Simulation summary

DFT (r2SCAN) run on Sr2MgAu (#123), (110)-oriented surface, slab thickness = 16.1 Å finished: surface energy = 0.51 J/m²
MS-B86bl run on ordered LaAs0.5Sb0.5 (#166) (remark: doubtful: the average over energy may be far from the value at the Fermi level itself, and can even change the other way) finished: density of states within about 0.4 eV of the Fermi level = 0.167 states/eV per atom
DFT (r2SCAN) run on Cs2Pt3Se4 (#69), selenium-site bromine, 1 out of 16 finished: substitution energy = 1.21 eV
DFT (LDA) run on Cs2MoOBr5 (#107), oxygen-site sulfur, 1 out of 4 finished: theoretical widest gap near the Fermi level = 0.280 eV, theoretical gap between filled and empty levels = 0.280 eV